Calculations on lead-site boron in B1 lead sulfide with r²SCAN+rVV10 yield a nearest-neighbour B–S distance, charge state +1 of 1.82 Å and a displacement of B from the lattice site in charge state +1 of 1.39 Å.